Simulation summary

crystal; symmetry; case; functional; remark; result
amorphous ternary oxide containing gallium and zinc in a mole ratio of 2 to 1; -; Ga atom (bonded to 4 O at 1.82 to 1.92 Å), defect-free, melt-quenched sample 3; HSE06 on r²SCAN geometries; "such values missed their lab check; a learned potential made the glass"; ⁷¹Ga quadrupole coupling C_Q (eQV_zz/h) 22.1 MHz
NiSi2; Fm-3m; Co migration by the interstitial mechanism; r2SCAN; not checked against measurements; "activation energy for migration in three dimensions 3.00 eV; formation energy of the highest transition state for Co migration, referenced to bulk Co 3.35 eV; E_int − E_min, with E_int for the true interstitial and E_min for the lowest-energy form, on a host site 0.56 eV; interstitial migration energy Em along a path that never takes a substitutional site 6.05 eV"
gaseous Si(CF3)Cl; -; name: chloro(trifluoromethyl)silicon; G0W0@ωB97X-D3(BJ)//ωB97X-D3(BJ); not checked against measurements; "BE of occupied level 11 (levels counted from the highest, degeneracies grouped) 23.4 eV; BE of occupied level 12 (levels counted from the highest, degeneracies grouped) 26.1 eV; BE of occupied level 13 (levels counted from the highest, degeneracies grouped) 38.0 eV; BE of occupied level 14 (levels counted from the highest, degeneracies grouped) 40.5 eV"
α-cristobalite SiO₂(101) surface with 4.9 single silanol groups per nm²; -; "band of the Si-O stretch of O bonded to Si and Y (the higher in wavenumber of 2 such; one mode per cell) at the reacting site before the step Y-O-H* + HfCl4 → Y-O-HfCl3* + HCl (earlier: YCp3 binds at O-H and loses Cp as CpH, then H2O replaces the grafted group's Cp with OH, releasing CpH (twice)), in-plane cell area of 1.6 nm²"; r²SCAN+rVV10; one OH had gained or lost an atom beforehand, which the equation doesn't show; mean length of the bonds involved in the stretch 1.584 Å
Ni₅Al₃; Cmmm; nickel atoms randomly occupying aluminum lattice sites, defect concentration 17% on the Al sublattice, 6.2 per 100 sites overall, FM starting configuration; r²SCAN on PBEsol geometries; this functional tends to overestimate metals' moments; "mean absolute local magnetic moment 0.05 μB; largest absolute magnetic moment on any atom 0.81 μB"
N dangling bond (two Si back-bonds) carrying added F in the interface region of Si₃N₄ on polar GaN; -; 5.4 Å deep in a-Si₃N₄ on Ga-face GaN (0001), interface 1; TASK; "one site in one model; a lower structure may be missing; the passivant doesn't stay bonded at the defect; the defect moves or rebonds away from this site; the same calculation in HSE06 missed its lab check"; -1/-2 CTL relative to the GaN VBM 2.27 eV
gaseous Ag(MeCp); -; name: (methylcyclopentadienyl)silver; binary-encounter-Bethe (BEB) theory on G0W0 levels//ωB97X-D3(BJ); not checked against measurements; "total EI cross section (50 eV) 21.6 Å²; total EI cross section (70 eV) 22.6 Å²; total EI cross section (100 eV) 21.8 Å²; total EI cross section (200 eV) 17.4 Å²; total EI cross section (500 eV) 10.3 Å²; total EI cross section (1000 eV) 6.27 Å²"
C_O+H near the a-SiO₂/a-InGaZnO₄ interface (model 2); -; in the amorphous InGaZnO₄, 6.6 Å away from interface 1; r2SCAN; "one site in one model; one charge is only metastable; the glass itself may hold the carrier; a nearby site is lower; a lower state of another sort isn't counted; includes a wider rearrangement of the stack; its depth differs with its charge; the same calculation in HSE06 missed its lab check"; thermodynamic transition level ε(+3/+2) relative to the valence band maximum of amorphous InGaZnO₄ -0.97 eV
gaseous Ni(PF3); -; name: (trifluorophosphine)nickel; G0W0@ωB97X-D3(BJ)//ωB97X-D3(BJ); not checked against measurements; "BE of occupied level 7 (levels counted from the highest, degeneracies grouped) 16.8 eV; BE of occupied level 8 (levels counted from the highest, degeneracies grouped) 18.1 eV; BE of occupied level 9 (levels counted from the highest, degeneracies grouped) 18.8 eV; BE of occupied level 10 (levels counted from the highest, degeneracies grouped) 22.0 eV; BE of occupied level 11 (levels counted from the highest, degeneracies grouped) 37.7 eV; BE of occupied level 12 (levels counted from the highest, degeneracies grouped) 39.1 eV"
regular Si-Si bond with added S near the interface of Si₄O₅N₂ on Si(001); -; in the amorphous Si₄O₅N₂, 0.1 Å away from interface 2; HSE06; "one site in one model; the passivant doesn't stay bonded at the defect"; "net spin polarization N↑ − N↓ in charge state 0 0.00 μB; d_min of the S atom (bond to Si, q = 0) 2.135 Å; intrinsic atomic orbital (IAO) partial charge of S in charge state 0 -0.44 e"
gaseous NiF(OH); -; name: fluoro(hydroxo)nickel; binary-encounter-Bethe (BEB) theory on G0W0 levels//ωB97X-D3(BJ); not checked against measurements; "kiz (Maxwellian, Te = 2 eV) 5.8e-17 m³/s; kiz (Maxwellian, Te = 3 eV) 6.6e-16 m³/s; kiz (Maxwellian, Te = 5 eV) 5.4e-15 m³/s; kiz (Maxwellian, Te = 10 eV) 3.4e-14 m³/s"
Mo₃Si; Pm3̄n; Pt at an interstitial site (Ptᵢ); r2SCAN; -; "Bader charge on Pt -2.15 e; local magnetic moment on Pt 0 μB; relaxation volume 25.1 Å^3; d_min(Pt-Si) 2.14 Å; d_min(Pt-Mo) 2.50 Å"
gaseous GaCl3(AsH3); -; name: (arsine)trichlorogallium; binary-encounter-Bethe (BEB) theory on G0W0 levels//ωB97X-D3(BJ); not checked against measurements; electron energy E_max at peak ionization cross section 68 eV
bare Rh(111) surface; -; "band of the in-plane vibration of H bonded to three Rh (the higher in wavenumber of 2 such; one mode per cell) at the reacting site before the step OMe* + H* → MeOH (earlier: MeOH dissociates at a bond to H), in-plane cell area of 1.0 nm²"; rev-vdW-DF2; not checked against measurements; infrared band strength per cell for out-of-plane polarisation 0.1 km/mol
Ru₂Al₃; I4/mmm; unsupported (001) film with a thickness of 0.71 nm, made, 5 atomic planes, both surfaces ending in Al 1.26 Å above the adjacent Ru plane as cut; RPBE on rescaled r²SCAN geometries; -; Fermi-level DOS per atom 0.192 states/(eV atom)
β-Ga2O3; C2/m; C on O's site next to interstitial Ga, in its lowest form at each charge; DD-r²SCAN; "its two charges lie on unlike sites or axes; not checked against measurements"; "(1+/3+) level relative to the valence band maximum 2.63 eV; pressure coefficient of ε(+3/+1) − EV 1 meV/GPa; pressure coefficient of the (+3/+1) transition level relative to the conduction band, as depth below the CBM 44 meV/GPa"
Nb(110) with one top-layer Nb atom replaced by Pd; -; -; r²SCAN+rVV10 on rescaled rev-vdW-DF2 geometries; the same calculation in rev-vdW-DF2 missed its lab check on pure metals; "formation energy of substitutional Pd on the Nb site (referenced to the elemental solids) -1.06 eV; seg. energy (ref. like site at depth 4.6 Å, negative favors this site) -0.13 eV"
HfZrO₄; Pc; defect pair of an Y substitutional on Zr and H at an interstitial site (Y_Zr–Hᵢ), N↑ − N↓ equivalent to 1 μB at q = -1 and 0 μB at q = -2, higher-lying local minimum at q = -1; r2SCAN; "one charge is never the lowest (negative U); this method missed its lab check"; "(2-/1-) level relative to the valence band maximum 1.70 eV; (2-/1-) level's depth below the conduction band minimum 2.76 eV"
pristine Ta(110); -; ordered monolayer of the alkyne C8H6 (R-C≡CH → RCC* + ½ H2, R = phenyl), molecules packed at 4.35 per nm², 2 to a cell; rev-vdW-DF2; this kind of calculation missed its lab check; monolayer thickness (top atom of the uncoated surface to top atom of the molecules, excluding H) 5.8 Å
single quintuple layer of AlGaSe₃ in the α-In₂Se₃ type with Se-Al-Se-Ga-Se atomic sheets from the bottom; -; relative to the polar form with its fourfold metal at the bottom, polarity-reversed form, own relaxed lattice; LDA; not checked against measurements; total-energy difference E − E(polar) -396.10 meV per 5-atom cell
second transition state in the aqueous cleavage of the Si-N bond of Si(NHSiH3)(NH2)2-NHSiH3 (a cluster model of silicon nitride) by HO2⁻ (keeping its O-O bond); -; "3 further explicit waters, etchant at 1 mol/L, associative path; at this point: Si-N breaks and H transfer"; B3LYP-D4/C-PCM; -; "Si–N(leaving group) distance 1.992 Å; magnitude of the imaginary wavenumber 868 cm^-1"
bare AlN(101̄0); -; "band of the antisymmetric N-C stretch of CH3 bonded to N (mixed with the rock of CH3 bonded to N; the 3rd highest in wavenumber of 3 such; 2 modes per cell) at the reacting site after the step Hf(NMe2)4 → Hf(NMe2)3* + NMe2*, in-plane cell area of 0.9 nm²"; r²SCAN+rVV10; the product may have lower forms; "mean length of the bonds involved in the stretch 1.474 Å; Cartesian spring constant between the bonded atoms along the internuclear axis 17.8 eV/Å²; participation of the named motion in the band 51 %"
pristine Cu(111); -; "C atom (bonded to 3 H and C; 2.8 Å above the adsorbate-free surface's top heavy atom) of intact adsorbed dicobalt hexacarbonyl tert-butylacetylene, at a coverage of 0.67/nm²"; RPBE ΔSCF on r²SCAN+rVV10 geometries; "its lab check passed, but had no case like this; partly dissociated, with a bond stretched by over 18%"; C 1s binding energy (referenced to the Fermi level, calibrated to one measured line) 283.94 eV
elementary step CH₃CH₂I* → C₂H₅* + I* on PF₃-covered Mo(110) with 3.6 preadsorbed PF₃ per nm²; -; in-plane cell area 1.12 nm²; rev-vdW-DF2; further bonds break past the saddle; "C-I separation at the saddle point for the dissociating bond 2.85 Å; magnitude of the TS imaginary frequency with the slab atoms held fixed 64 cm^-1; transition-state net Bader charge of the adsorbate -0.16 e; zero-point energy correction to the forward activation energy -0.12 eV"
bare RuO2(110); -; ordered monolayer of the sulfonic acid C12H26O3S (R-SO3H → RSO3* + H*, R = dodecyl, H* on a surface anion), 2.55 molecules per nm², 1 per cell; rev-vdW-DF2; "this kind of calculation missed its lab check; r2SCAN+rVV10's magnetism here may be an artefact; such changes were mostly too negative; without spin, though the layer may be magnetic"; work function change upon coating -1.12 eV
amorphous In-Ga-Zn oxide (In:Ga:Zn = 1:3:2); -; "Zn atom (bonded to 4 O; 3.84 Å from the defect) at interstitial H (charge +1; as a hydroxyl; nearest metals Ga at 2.4 Å, Zn at 2.6 Å, In at 3.0 Å, Ga at 3.1 Å and Zn at 3.3 Å)"; r2SCAN; "such values missed their lab check; a learned potential made the glass"; "C_Q (e²qQ/h) of ⁶⁷Zn 19.4 MHz; EFG tensor asymmetry 0.66"
Ca/W co-substituted Hf₀.₅Zr₀.₅O₂ (monoclinic, P21/c) with cation fractions of 3.12% and 3.12%, respectively; -; unstressed, disorder represented by a single Hf₁₅Zr₁₅CaWO₆₄ quasirandom cell; HSE06; not checked against measurements; calculated VBM–CBM gap (counting any defect levels) 3.83 eV
an interstitial N2 molecule in amorphous In-Ga-Zn oxide (In:Ga:Zn = 3:1:1); -; -; r2SCAN; "a learned potential made the glass; not checked against measurements; a lower hop is often missed; one hop doesn't show how mobile it is"; site-to-site standard deviation of the lowest activation energy for a single N₂ hop (sites beside voids, charge 0) 0.68 eV
reactant-complex minimum on the gas-phase potential energy surface for the protolysis GaF₃ + (CH₃)₃CNH₂ → Ga((CH₃)₃CNH)F₂ + HF; -; total electron spin 0; PBE0-D3(BJ)//ωB97X-D3(BJ); not checked against measurements; ΔH_298 with respect to the isolated reactants -180.4 kJ/mol
RuTi; Pm3̄m; vacancy-mediated migration of Sc, Sc substituting for Ru together with an Ru vacancy as the initial state, whose lowest-energy solute-vacancy complex places Sc on an Ti site; r2SCAN; "not checked against measurements; a structure wasn't relaxed in its final electronic state; an upper bound; activation energies built on it missed their lab check"; "activation energy for migration in three dimensions 4.44 eV; energy of the highest solute–vacancy exchange transition state above the lowest-energy solute–vacancy pair 2.78 eV"
ZrO₂(1̄11) (monoclinic, hydroxylated, 2.3 terminal OH + 2.3 bridging OH + 2.3 H₂O per nm²); -; "C atom (in C2H6Ga; bonded to 3 H and Ga; one of 2 alike) of the adsorbed product of the step O-H* + GaMe3 → O-GaMe2* + CH4, at a coverage of 0.75/nm²"; r²SCAN ΔSCF on r²SCAN+rVV10 geometries; "its lab check passed, but had no case like this; the product may have lower forms"; C 1s binding energy (referenced to the vacuum level of the adsorbate-free surface, calibrated to one measured line) 288.25 eV
HF-induced indium–oxygen bond cleavage in [In(OH)₃–OSi(OH)₃]⁻ (a molecular model of indium silicate) in aqueous medium; -; 1 M etchant, 3 more waters treated explicitly, bond from the metal to the incoming group forms first; LC-ωPBE-D3(BJ)/SMD//B3LYP-D4; "this method missed its lab check; the change with temperature is unreliable; the metal has fewer neighbors than in many solids, so may react far more easily than its film; the metal may hold too few waters; ωB97M-V's barriers on metals are below measured ones; forms with a further bridge, which can be much lower, were left out"; decadic logarithm of the Eyring–Polanyi rate per bond in s⁻¹ at 80 °C with etchant at 1 mol dm⁻³ 9.0